| crystal | symmetry | system | method | CBM depth below vacuum [eV] |
|---|---|---|---|---|
| BeZnO2 (beryllium zinc oxide) | I-42d | (110)-oriented surface, t_film = 7.6 Å | DFT (PBEsol) | 3.78 |